An O atom (neighbours Ga at 1.86 Å (which has 4 O), Zn at 1.92 Å (4 O), In at 2.16 Å (6 O); 2.36 Å from the defect) at interstitial H (charge -1; as H on metal; nearest metals Zn at 1.6 Å, Ga at 1.8 Å, Zn at 2.9 Å, Ga at 3.0 Å and Ga at 3.3 Å) in amorphous In-Ga-Zn-O (In:Ga:Zn = 1:1:2) was studied in LAK ΔSCF on r²SCAN geometries (remark: not checked against measurements; a learned potential made the glass; usually not the lowest form at this charge; includes a lasting rearrangement of the glass; without the cell's charged background, about 0.2 eV higher per unit of positive charge), where its O 1s core-level shift (CLS) from the mean O binding energy in the pristine film equals -1.04 eV.